First-principles data

DFT (r2SCAN) gives Sr2GeP4 (space group Fdd2) a density of 3.56 g cm⁻³, a decomposition energy (negative if stable) of 300 meV per atom and a cohesion energy of 3.55 eV/atom. DFT (r2SCAN) predicts that Zr2V3Si4 (space group P2_1/c, monoclinic) has a theoretical energy band gap of 0.0 eV.